## α-cristobalite SiO₂(101) with a single-silanol density of 4.9 nm⁻², band of the antisymmetric N-C stretch of CH2 bonded to C and N (mixed with the rock of CH3 bonded to C; 3 modes per cell) at the reacting site after the step O-H* + Hf(NEt2)4 → O-Hf(NEt2)3* + HNEt2, supercell cross-section 1.6 nm²
DFT-PBEsol results
remark: not checked against measurements; the product may have lower forms
absolute IR intensity A per cell (E-field perpendicular to the surface): 25 km/mol